Calculated properties

| formula | symmetry | system | functional | third- to second-order force ratio F_3/F_2 in percent at classical thermal displacements | 100 × τ_4ph⁻¹/τ_total⁻¹ for heat-carrying modes | wave-like tunneling share of κ_L in percent |
|---|---|---|---|---|---|---|
| monoclinic AgGeO(AsO4) | No. 15 | at 300 K | DFT-r2SCAN | 15 | 9 | 14 |
| orthorhombic MnVF4 | No. 65 | at 300 K | r²SCAN+U | 22 | 14 | 3 |
| Cu2MgSiTe4 | I-42m | at 600 K | r²SCAN+rVV10 | 30 | 28 | 4 |
| Hf2Pd2GaSb | I-42d | at 600 K | DFT-r2SCAN | 20 | 6 | 5 |
| orthorhombic Ba2ZnHfS5 | No. 36 | at 300 K | r²SCAN+rVV10 | 20 | 10 | 9 |
| AlSnO(BO3) | Pnma | at 600 K | DFT-r2SCAN | 17 | 8 | 18 |
| CsLi2BS3 | Pnma | at 300 K | DFT-r2SCAN | 20 | 22 | 36 |
| rhombohedral MgSiF6 | No. 148 | at 300 K | DFT-r2SCAN | 14 | 27 | 3 |
| rhombohedral Sr6Cr9O2S22 | No. 148 | at 300 K | DFT-r2SCAN | 19 | 11 | 27 |
| PbFCl-type BaBrF | - | at 300 K | r²SCAN+rVV10 | 20 | 14 | 4 |
| monoclinic NdCrOS2 | No. 12 | at 600 K | DFT-r2SCAN | 21 | 8 | 5 |
| melilite-type Gd2Be2GeO7 | - | at 600 K | DFT-r2SCAN | 22 | 10 | 20 |